Calculated properties

- wurtzite AlN, Mg_Al–v_Al pair, charge 0, spin 1, about Cs symmetry, nucleus: Al with 4 N at 1.87 to 1.88 Å, 3.81 Å from the atom with the most spin, mean of 2 alike: r2SCAN on HSE06 geometries (remark: the ground state is unsure; may be spin-contaminated; the isotropic part lacks core polarization) isotropic ²⁷Al hyperfine coupling a -14.6 MHz, axial ²⁷Al hyperfine coupling b (A∥ = a + 2b) 0.54 MHz